amorphous InGaZnO4 (cooled at 3 K/ps), O atom (bonded to 1 Ga and 2 Zn at 1.85 to 1.93 Å), defect-free, quenched sample 2 | r2SCAN with semicore states (remark: such values missed their lab check; a learned potential made the glass) | quadrupole coupling C_Q of ¹⁷O 3.94 MHz